Calculated properties

formula  space group  system  method  remark  result
HfO2 (amorphous, 6.7 surface F per nm²)  -  C atom (bonded to 2 O and C) of intact adsorbed acetic acid, coverage = 0.84/nm2  PBEsol ΔSCF on r²SCAN+rVV10 geometries  not checked against measurements; one small patch, and a learned potential made the glass; the surface is metastable, as it has a lower form; at best metastable, as a reacted form is lower; a bond of the surface opens; less sure, as electrons probably drifted into a level that the hole pulls down  ΔBE(C 1s) vs. C bonded to 2 O and C in AcOH(g) -0.11 eV
carbon (C)  #227  substitutional Al atom adjacent to a substitutional As atom, charge +2, atom: C with 3 C at 1.52 to 1.55 Å and 1 As at 1.83 Å, 1.8 Å from the defect  r²SCAN ΔSCF  such values missed their lab check; one k-point can split like atoms by about 0.3 eV  C 1s core-level binding energy shift from the defect-free crystal 0.93 eV; initial-state C 1s binding-energy shift with respect to the pristine crystal 1.20 eV; ΔE_B(C 1s) due to final-state effects (vs. the pristine host) -0.27 eV
Ge(100)-(2×1) with two H atoms per dimer, one at each end  -  C atom (in C6H18N3Sn; bonded to 3 H and N; one of 6 alike) of the adsorbed product of the step Ge-H* + Sn(NMe2)4 → Ge-Sn(NMe2)3* + HNMe2, coverage = 0.78/nm2  PBEsol ΔSCF on r²SCAN+rVV10 geometries  not checked against measurements; the product may have lower forms  C 1s core-electron binding energy shift (ΔCEBE) relative to C attached to 3 H and one N in gaseous Sn(N(CH3)2)4 -1.17 eV
bare Rh(111) slab  -  C atom (bonded to H, 2 C and Ru; one of 4 alike) of intact adsorbed Ru(EtCp)2, coverage = 1.01/nm2  PBEsol ΔSCF on r²SCAN+rVV10 geometries  not checked against measurements; partly dissociated, with a bond stretched by over 18%  core-level C 1s binding-energy shift (relative to C bonded to H, 2 C and Ru in gaseous Ru(EtCp)2, a mean over 4 such atoms, after adding the adsorbate-free surface's work function) 0.04 eV
Ru(0001)-(2×2) with 0.25 ML of O in hcp sites  -  C atom (bonded to 2 H, N and C; C-N 1.47 Å, C-C 1.52 Å; one of 2 alike) of intact adsorbed SiH2(NEt2)2, coverage = 0.57/nm2  r²SCAN ΔSCF on r²SCAN+rVV10 geometries  not checked against measurements; partly dissociated, with a bond stretched by over 18%; at best metastable, as a reacted form is lower; a bond of the surface opens  core-level C 1s binding-energy shift (relative to C bonded to 2 H, N and C in gaseous SiH2(NEt2)2, after adding the adsorbate-free surface's work function) -0.49 eV; initial-state part of the C 1s shift (relative to C bonded to 2 H, N and C in gaseous SiH2(NEt2)2, after adding the adsorbate-free surface's work function) 1.23 eV; final-state (screening) part of the C 1s shift (relative to C bonded to 2 H, N and C in gaseous SiH2(NEt2)2, after adding the adsorbate-free surface's work function) -1.72 eV
bare TiN(100)  -  C atom (bonded to 3 H and C) of intact adsorbed Si(nPr)(OMe)3, coverage 0.56 per nm²  PBEsol ΔSCF on r²SCAN+rVV10 geometries  not checked against measurements; the hole is probably overscreened in this small cell  core-level C 1s binding-energy shift (relative to C bonded to 3 H and C in gaseous Si(nPr)(OMe)3, after adding the adsorbate-free surface's work function) -1.44 eV
β-Si3N4(0001) surface with 6.0 NH2 and 6.0 NH groups per nm²  -  C atom (in a molecule with no bond to the surface; bonded to 2 O and C) of intact adsorbed EtCOOH, coverage = 0.67/nm2  HSE06 ΔSCF on r²SCAN+rVV10 geometries  not checked against measurements; less sure, as electrons probably drifted into a level that the hole pulls down  C 1s binding energy shift referenced to gas-phase C2H5COOH (C bonded to 2 O and C) -2.27 eV
bare Mo(110) slab  -  C atom (in C11H13Hf; bonded to H, 2 C and Hf; one of 9 alike) of reacted HfCp2Me2 (split into C11H13Hf (on Mo) and CH3 (on Mo)), coverage = 0.89/nm2  r²SCAN ΔSCF on r²SCAN+rVV10 geometries  not checked against measurements; other products may be lower  core-level C 1s binding-energy shift (relative to C bonded to H, 2 C and Hf in gaseous HfCp2Me2, after adding the adsorbate-free surface's work function) -0.73 eV
bixbyite-phase In2O3(111) after hydroxylation, with 3.4 OH/nm² in bridging positions  -  C atom (in C2H3O2; bonded to 2 O and C) of the adsorbed product of the step OH* + AcOH → OAc* + H2O, coverage = 0.56/nm2  r²SCAN ΔSCF on r²SCAN+rVV10 geometries  not checked against measurements; the product may have lower forms; less sure, as electrons probably drifted into a level that the hole pulls down  ΔBE(C 1s) vs. C bonded to 2 O and C in AcOH(g) -2.26 eV; core-hole screening contribution to the C 1s binding energy shift with respect to C bound to 2 O and another C in gaseous AcOH -1.86 eV
α-cristobalite SiO2 (101) with silanol number α_OH = 4.9 nm⁻² (single silanols)  -  C atom (in a molecule with no bond to the surface; bonded to H and 2 C; one of 5 alike) of intact adsorbed PhSH, coverage = 0.61/nm2  r²SCAN ΔSCF on r²SCAN+rVV10 geometries  not checked against measurements  core-level C 1s binding-energy shift (relative to C bonded to H and 2 C in gaseous PhSH, a mean over 5 such atoms) -0.10 eV; initial-state part of the C 1s shift (relative to C bonded to H and 2 C in gaseous PhSH, a mean over 5 such atoms) 0.61 eV; final-state (screening) part of the C 1s shift (relative to C bonded to H and 2 C in gaseous PhSH, a mean over 5 such atoms) -0.71 eV
Si(100)-p(2×2) (clean, buckled dimers)  -  C atom (in C5H5; bonded to H and 2 C, and to Si of the surface; one of 2 alike) of the adsorbed product of the step MgCp2 → Mg(C5H5)* + C5H5*, coverage = 0.85/nm2  HSE06 ΔSCF on r²SCAN+rVV10 geometries  not checked against measurements; the product may have lower forms; less sure, as electrons probably drifted into a level that the hole pulls down  ΔBE(C 1s) vs. C bonded to H, 2 C and Mg in MgCp2(g) 0.10 eV
bare amorphous Al2O3  -  C atom (bonded to 3 H and In; one of 2 alike) of intact adsorbed InMe3, coverage 0.90 per nm²  PBEsol ΔSCF on r²SCAN+rVV10 geometries  not checked against measurements; one small patch, and a learned potential made the glass; partly dissociated, with a bond stretched by over 18%; at best metastable, as a reacted form is lower  C 1s core-level shift relative to C bonded to 3 H and In in gas-phase InMe3 0.17 eV
4H-SiC substrate with its polar faces covered by nitrided SiO2  -  C atom (bonded to 1 H at 1.09 Å and 3 Si at 1.87 to 1.88 Å; bonded to the added H; 3.4 Å into the 4H-SiC from the interface at the C face (000-1) of 4H-SiC) at interstitial H (charge +1; 2.3 Å into the 4H-SiC from the interface at the C face (000-1) of 4H-SiC) in a stack  PBEsol ΔSCF on HSE06 geometries  atoms' shifts narrowly missed their lab check; one small model of the interface  change in the same atom's C 1s binding energy on introducing the defect 0.32 eV; C 1s core-level shift in the initial-state approximation, with respect to the same atom in the absence of the defect 0.13 eV; final-state (screening) contribution to the C 1s binding energy shift relative to the same atom in the defect-free structure 0.19 eV
bare (11-20) face of 4H-SiC  -  C atom (bonded to H and 2 C; one of 2 alike) of intact adsorbed pyridine, coverage = 0.93/nm2  HSE06 ΔSCF on r²SCAN+rVV10 geometries  not checked against measurements  ΔBE(C 1s) relative to C bonded to H and 2 C in gas-phase pyridine, 2-atom average -1.67 eV
clean AlN(10-10)  -  C atom (in C4H12N2Sn; bonded to 3 H and N; C-N 1.44 Å; one of 2 alike) of reacted Sn(NMe2)4 (split into C4H12N2Sn (on Al and N), C2H6N (on Al and N) and C2H6N (on Al)), coverage = 0.59/nm2  r²SCAN ΔSCF on r²SCAN+rVV10 geometries  not checked against measurements; other products may be lower  C 1s core-electron binding energy shift (ΔCEBE) relative to C attached to 3 H and one N in gaseous Sn(N(CH3)2)4 -1.30 eV; C 1s core-electron binding-energy shift excluding final-state relaxation, relative to C coordinated by 3 H and N in gas-phase Sn(NMe₂)₄ -0.18 eV; screening part of the carbon 1s chemical shift, ref. C bound to 3 H and N in gaseous TDMASn -1.12 eV
bare Ir(111)  -  C atom (bonded to H and 2 C, and to Ir of the surface) of intact adsorbed (1,5-cyclooctadiene)(ethylcyclopentadienyl)iridium, coverage 0.63 per nm²  RPBE ΔSCF on r²SCAN+rVV10 geometries  not checked against measurements; partly dissociated, with a bond stretched by over 18%  core-level C 1s binding-energy shift (relative to C bonded to H, 2 C and Ir in gaseous Ir(EtCp)(cod), 1.44, 1.51 and 2.10 Å from its heavy neighbours, after adding the adsorbate-free surface's work function) -0.25 eV
clean amorphous InGaZnO4 surface  -  C atom (bonded to 3 H and N; one of 6 alike) of intact adsorbed SiH(NMe2)3, coverage = 0.86/nm2  PBEsol ΔSCF on r²SCAN+rVV10 geometries  not checked against measurements; one small patch, and a learned potential made the glass; at best metastable, as a reacted form is lower; a bond of the surface opens  C 1s core-electron binding energy shift (ΔCEBE) from C attached to 3 H and one N in gaseous (Me2N)3SiH 0.17 eV
ZnO(10-10) (wurtzite, clean surface)  -  C atom (in C2H6N; bonded to 3 H and N; one of 2 alike) of the adsorbed product of the step SiH(NMe2)3 → SiH(NMe2)2* + NMe2*, coverage = 0.75/nm2  r²SCAN ΔSCF on r²SCAN+rVV10 geometries  not checked against measurements; the product may have lower forms  C 1s core-electron binding energy shift (ΔCEBE) from C attached to 3 H and one N in gaseous (Me2N)3SiH -1.00 eV; initial-state C 1s CLS (ref.: C bonded to 3 H and N in gas-phase TDMAS, SiH(NMe2)3) 0.25 eV; final-state contribution to the C 1s core-level shift vs. C bonded to 3 H and N in gas-phase SiH(NMe2)3 -1.25 eV
0.5 ML O(3-fold hollow)/W(110)-(2×1)  -  C atom (in C2H5S; bonded to 2 H, C and S) of reacted EtSH (split into C2H5S (on W) and H (on W)), coverage = 0.88/nm2  RPBE ΔSCF on r²SCAN+rVV10 geometries  not checked against measurements; other products may be lower  core-level C 1s binding-energy shift (relative to C bonded to 2 H, C and S in gaseous EtSH, after adding the adsorbate-free surface's work function) -1.88 eV
hydroxylated anatase TiO2(001) surface (4.7 terminal OH/nm²)  -  C atom (in C4H13N2Si; bonded to 3 H and N; 2.2 Å above the adsorbate-free surface's top heavy atom) of the adsorbed product of the step O-H* + SiH(NMe2)3 → O-SiH(NMe2)2* + HNMe2, coverage = 0.78/nm2  PBEsol ΔSCF on r²SCAN+rVV10 geometries  not checked against measurements; the real surface's full reconstruction is left out; the product may have lower forms  C 1s core-electron binding energy shift (ΔCEBE) from C attached to 3 H and one N in gaseous (Me2N)3SiH -0.40 eV
hydroxylated monoclinic ZrO2(-111) surface (4.5 bridging OH/nm²)  -  C atom (bonded to 3 H and Al; C-Al 1.99 Å) of intact adsorbed AlMe2Cl, coverage = 0.75/nm2  PBEsol ΔSCF on r²SCAN+rVV10 geometries  not checked against measurements; partly dissociated, with a bond stretched by over 18%; a bond of the surface opens  C 1s core-level shift (CLS) referenced to C coordinated by 3 H and Al in the free AlMe2Cl molecule -1.89 eV
(100)-oriented Si0.5Ge0.5 in the 2×1 dimer reconstruction with one chemisorbed H at every dimer atom  -  C atom (in C2H2; bonded to H and C, and to Ge of the surface) of reacted C2H2 (inserted into a surface Ge-Si bond), coverage = 0.82/nm2  HSE06 ΔSCF on r²SCAN+rVV10 geometries  not checked against measurements; one random arrangement of the alloy; other products may be lower; less sure, as electrons probably drifted into a level that the hole pulls down  C 1s binding energy shift relative to the C atom bonded to H and C in gas-phase C2H2 -2.85 eV
bare Ta(110) slab  -  C atom (in C14H17Ru; bonded to H and 2 C, and to 2 Ta of the surface) of reacted Ru(EtCp)2 (split into C14H17Ru (on Ta) and H (on Ta)), coverage = 0.81/nm2  RPBE ΔSCF on r²SCAN+rVV10 geometries  not checked against measurements; other products may be lower  core-level C 1s binding-energy shift (relative to C bonded to H, 2 C and Ru in gaseous Ru(EtCp)2, the lower in binding energy of 2 such, after adding the adsorbate-free surface's work function) -0.67 eV
clean InAs(110)  -  C atom (in C3H9Si; bonded to 3 H and Si; one of 3 alike) of the adsorbed product of the step SiMe3(NMe2) → SiMe3* + NMe2*, coverage = 0.64/nm2  HSE06 ΔSCF on r²SCAN+rVV10 geometries  not checked against measurements; the product may have lower forms  C 1s core-level shift (CLS) from the C site with 3 H and one Si as nearest neighbors in an isolated DMATMS molecule -0.93 eV